Calculated properties

formula; symmetry; case; measured; theory; remark; result
hexagonal ReZrS4; P-6m2, no. 187; -; -; PBE+D3(BJ); -; "D_calc 5.830 g/cc; avg. NN distance rNN 2.474 Å; a-axis length 3.373 Å; cell parameter along the c axis 11.73 Å; Zr-site bond length averaged over the 6 nearest neighbours 2.532 Å"
zinc-blende GaAs; F-43m; +3% biaxial strain in the (001) plane; unstrained GaAs (F-43m): density = 5.32 g/cm³ (semi-insulating); r2SCAN meta-GGA; -; "D_calc 5.110 g/cc; avg. NN distance rNN 2.482 Å; shortest Ga nearest-neighbour distance 2.482 Å; longest Ga–X distance (X = first-shell neighbor) 2.482 Å; lattice strain perpendicular to the (001) planes -2.606 %"
HgInGaS4; Aem2; -; -; DFT (PBEsol); -; "D_calc 5.210 g/cc; avg. NN distance rNN 2.359 Å; a-axis length 7.733 Å; cell length b 7.622 Å; cell parameter along the c axis 11.10 Å; S-site bond length averaged over the 3 nearest neighbours 2.444 Å"
Fe2As; P4/nmm; -; a = 3.627, c = 5.973 Å (Cu2Sb type); DFT-LDA; -; "D_calc 8.751 g/cc; avg. NN distance rNN 2.313 Å; a-axis length 3.517 Å; cell parameter along the c axis 5.726 Å; avg. 1NN shell distance (Fe site) 2.489 Å"
B2 potassium chloride; -; -; KCl (cubic, Fm-3m): density = 1.98 g/cm³ (298 K); r2SCAN meta-GGA; -; "D_calc 2.314 g/cc; avg. NN distance rNN 3.263 Å; a-axis length 3.768 Å; K-site bond length averaged over the 8 nearest neighbours 3.263 Å"
cubic SnTiCaPbO6; F-43m, no. 216; -; -; DFT (PBEsol); -; "D_calc 6.772 g/cc; avg. NN distance rNN 2.120 Å; a-axis length 7.937 Å; Ti-site bond length averaged over the 6 nearest neighbours 1.937 Å"
aluminum antimonide; -; (110) in-plane biaxial strain of +1.5%; unstrained AlSb (cubic, F-43m): density = 4.26 g/cm³ (298 K); DFT (PBE); -; "D_calc 4.011 g/cc; avg. NN distance rNN 2.705 Å; shortest Al nearest-neighbour distance 2.705 Å; longest Al–X distance (X = first-shell neighbor) 2.724 Å; lattice strain perpendicular to the (110) planes -0.838 %"
CdZnSe2; P-4m2; -; -; DFT (PBE); -; "D_calc 5.256 g/cc; avg. NN distance rNN 2.544 Å; a-axis length 4.198 Å; cell parameter along the c axis 6.018 Å; Se-site bond length averaged over the 4 nearest neighbours 2.585 Å"
monoclinic In4B2P3Sb2As; Cm, no. 8; -; -; DFT (PBEsol); -; "D_calc 5.888 g/cc; avg. NN distance rNN 2.356 Å; a-axis length 11.69 Å; cell length b 3.362 Å; cell parameter along the c axis 13.60 Å; conventional-cell β 109.6 deg"
hexagonal WPBr; P-6m2, no. 187; -; -; rev-vdW-DF2; -; "D_calc 8.871 g/cc; avg. NN distance rNN 2.559 Å; a-axis length 3.191 Å; cell parameter along the c axis 12.52 Å; P-site bond length averaged over the 3 nearest neighbours 2.458 Å"
Mg2PtSi; P63/mmc; -; a = 4.254, c = 8.542 Å (ordered Na3As type); DFT (PBEsol); -; "D_calc 6.741 g/cc; avg. NN distance rNN 2.640 Å; a-axis length 4.272 Å; cell parameter along the c axis 8.473 Å; Si-site bond length averaged over the 3 nearest neighbours 2.466 Å"
triclinic ordered Cd0.25Zn0.75O; P1, no. 1; P1 configuration, 42% heteroatomic pairs; -; DFT (PBEsol); -; "D_calc 6.009 g/cc; avg. NN distance rNN 1.996 Å; a-axis length 3.309 Å; cell length b 5.767 Å; cell parameter along the c axis 6.318 Å"
monoclinic SeSi3O8; C2, no. 5; -; -; DFT (PBEsol); -; "D_calc 2.792 g/cc; avg. NN distance rNN 1.639 Å; a-axis length 7.400 Å; cell length b 6.215 Å; cell parameter along the c axis 7.575 Å; conventional-cell β 96.17 deg"
CaIn; Pm-3m; -; a = 3.856 Å (CsCl type); DFT (PBE); -; "D_calc 4.464 g/cc; avg. NN distance rNN 3.345 Å; a-axis length 3.862 Å; Ca-site bond length averaged over the 8 nearest neighbours 3.345 Å"
wurtzite GaSb; P63mc; -; GaSb (F-43m): density = 5.61 g/cm³ (300 K); DFT (PBEsol); -; "D_calc 5.572 g/cc; avg. NN distance rNN 2.643 Å; a-axis length 4.307 Å; cell parameter along the c axis 7.103 Å; Sb-site bond length averaged over the 4 nearest neighbours 2.646 Å"
triclinic Mo3Nb; P-1, no. 2; -; -; DFT (PBEsol); -; "D_calc 10.01 g/cc; avg. NN distance rNN 2.719 Å; a-axis length 5.245 Å; cell length b 5.248 Å; cell parameter along the c axis 5.463 Å"
Mg3ZnS4; Pm-3m; -; -; DFT (PBE); -; "D_calc 3.156 g/cc; avg. NN distance rNN 2.598 Å; a-axis length 5.195 Å; S-site bond length averaged over the 6 nearest neighbours 2.598 Å"
tetragonal cadmium manganite; I4_1/a, no. 88; -; CdMn2O4 (I41/amd): density = 5520 kg/m³; r2SCAN meta-GGA; not the ground state; "D_calc 5.680 g/cc; avg. NN distance rNN 1.962 Å; a-axis length 6.280 Å; cell parameter along the c axis 8.488 Å; Cd-site bond length averaged over the 4 nearest neighbours 2.176 Å"
orthorhombic RuMg2O4; Cmce, no. 64; -; -; DFT (PBEsol); -; "D_calc 4.657 g/cc; avg. NN distance rNN 1.934 Å; a-axis length 11.16 Å; cell length b 5.225 Å; cell parameter along the c axis 5.225 Å; Mg-site bond length averaged over the 7 nearest neighbours 2.371 Å"
MnRu3B2C2; P-6m2; -; -; DFT-LDA; -; "D_calc 9.088 g/cc; avg. NN distance rNN 1.955 Å; a-axis length 3.197 Å; cell parameter along the c axis 8.337 Å; Ru-site bond length averaged over the 6 nearest neighbours 2.159 Å"
Heusler Co2MnGe; -; -; a = 5.74 Å (L2_1 Heusler); DFT (PBEsol); -; "D_calc 9.024 g/cc; avg. NN distance rNN 2.448 Å; a-axis length 5.653 Å; Mn-site bond length averaged over the 8 nearest neighbours 2.448 Å"
BaZnC2O6; R-3m; -; -; DFT (PBEsol); -; "D_calc 4.421 g/cc; avg. NN distance rNN 1.532 Å; a-axis length 5.017 Å; cell parameter along the c axis 16.68 Å; Zn-site bond length averaged over the 6 nearest neighbours 2.069 Å"
rhombohedral STO; R3m, no. 160; -; SrTiO3 (cubic perovskite, Pm-3m): density = 5.116 g/cm³ (X-ray density); DFT (PBE); -; "D_calc 4.939 g/cc; avg. NN distance rNN 2.062 Å; a-axis length 5.582 Å; cell parameter along the c axis 6.858 Å; d_min(Ti–any atom) 1.902 Å"
Pd2Pt3Ni3; Pmmm; -; -; DFT (PBEsol); -; "D_calc 15.24 g/cc; avg. NN distance rNN 2.611 Å; a-axis length 3.792 Å; cell length b 3.799 Å; cell parameter along the c axis 7.371 Å; Pd-site bond length averaged over the 12 nearest neighbours 2.658 Å"